DFT results

clean Si(001)-(2×1) surface, band of the Ge-B stretch of BH2 bonded to two Ge (mixed with the skeletal bend at Ge bonded to B, Ge and two Si; the lower in wavenumber of 2 such; one mode per cell) at the reacting site after the step BH3(g) → BH2* + H* (at the two atoms of one dimer (bare Ge and bare Ge)), cell covering 2.4 square nanometres; rev-vdW-DF2 (remark: the product may have lower forms); mean length of the stretching bonds: 2.222 Å
amorphous SiO₂ surface with 4.1 OH groups per nm², band of the Si-O stretch of OH bonded to Si (mixed with the bend of OH bonded to Si; motion of the slab's own bonds; the higher in wavenumber of 2 such; one mode per cell) at the reacting site after the step O-H* + O-HfCl3* → (O)2HfCl2* + HCl (earlier: HfCl4 binds at O-H and loses Cl as HCl), cell covering 1.5 square nanometres; r2SCAN+rVV10 (remark: one small patch, and a learned potential made the glass; the product may have lower forms); mean length of the stretching bonds: 1.606 Å; Cartesian force constant between the bond's two atoms (along the bond): 29.6 eV/Å²; share of the named motion in the band: 30 %